Simulation summary

Calculations on In5As2Sb3 (space group I-4m2) with PET-OMAD-S (machine-learned potential) (remark: without LO-TO splitting) yield a highest phonon wavenumber at q = 0 (without LO–TO splitting) of 203 cm^-1.
With DFT (PBE), we obtain for the (010) facet of Lu2Sc3N5 (space group Immm) (9.2-Å-thick slab) a calculated VBM–CBM gap of 0.18 eV.
With DFT-LDA, we obtain for the (11-20) facet of Ga2AlAs3 (space group P3m1) (8.1-Å-thick slab) a CBM depth below vacuum of 4.11 eV.
Calculations on orthorhombic chromium(III) vanadate (space group Cmcm) with DFT (PBEsol) yield a maximum local spin moment of 2.745 μB. As measured, it has an ordered moment of 2.1 μB (CrVO4 type, for Cr, neutron diffraction).
With DFT (PBEsol), we obtain for the (100) surface of In2AlSb2As (space group Imm2) (8.8 Å film) a mean nearest-neighbor separation of 2.587 Å, a film thickness (nucleus to nucleus) of 7.370 Å and a shortest interatomic distance of 2.449 Å.
With DFT-LDA, we obtain for WMoS4 (space group Cm) a calculated min. direct gap of 1.599 eV. As measured, Mo0.5W0.5S2 (alloy, P63/mmc) has a smallest direct gap of 1.86 eV (300 K, A exciton transition energy, exciton binding not added).
With DFT (PBEsol), we obtain for HfGeSn2O8 (space group I-4m2) a V/N of 12.2 Å^3/atom.
With DFT (PBEsol), we obtain for the (001) facet of Ta2NbC3 (space group I4/mmm) (13.3-Å-thick slab) a surface formation energy of 1.66 J m-2.